Simulation summary

BaCa2RuO5 (Immm) by r2SCAN (remark: metallic, and in good metals electrons carry most of the heat) => Pugh's ratio B/G 1.89, compressional wave velocity 6.52 km s⁻¹, vt 3.63 km s⁻¹, mean sound velocity vm 4.05 km s⁻¹, Debye temperature 501 K, minimum lattice thermal conductivity κ_min 1.3 W/mK
BaFe2IrO6(O2) (C2/m) by r²SCAN+U => mean Bader effective charge QB of Ba 1.66 e, mean Bader effective charge QB of Fe 1.87 e, mean Bader effective charge QB of Ir 2.33 e, mean Bader effective charge QB of O -0.97 e
LaCuBN (P4/nmm) by r2SCAN => reflectance at 450 nm 27 %, reflectance at 550 nm 32 %, reflectance at 633 nm 51 %, reflectance at 650 nm 58 %
CaRuF6 (C2/m) by r²SCAN+rVV10 => Weiss constant θ -2.8 K